Calculated properties

[ωB97M-V/SMD//B3LYP-D4] the aqueous cleavage of the Si-N bond of Si(NH2)F2-N(SiH3)2 (a cluster model of silicon nitride) by HF with H3O⁺, 3 further explicit waters, etchant at 1 mol/L, its parts already together, associative path (remark: this method missed its lab check; the change with temperature is unreliable; probably overstates the barrier, as another protonated group would leave first; ωB97M-V's Si-N barriers are far below those from measured etch rates): largest free energy barrier at 80 °C measured from the reactants or any preceding minimum = 34.5 kJ mol⁻¹, common logarithm of the transition-state theory (TST) rate per bond per second with 1 molar pre-associated etchant at 80 °C = 7.8
[ωB97M-V/SMD//B3LYP-D4] the aqueous oxidation of the In-Sb bond of InCl2(H2O)-SbH2 (a cluster model of InSb) by H2O2, 3 further explicit waters, etchant at 1 mol/L, multistep oxidation (remark: this method missed its lab check; the change with temperature is unreliable; B3LYP-D4 and ωB97M-V disagree, so the saddle may be misplaced; probably too high, as this functional overestimates saddles with a long O-O bond; the metal has fewer neighbors than in many solids, so may react far more easily than its film; the metal may hold too few waters; ωB97M-V's barriers on metals are below measured ones): largest free energy barrier at 80 °C measured from the reactants or any preceding minimum = 132.9 kJ mol⁻¹, log10 of the pseudo-first-order Eyring rate constant per bond in s⁻¹ at 80 °C and 1 mol/L etchant = -6.8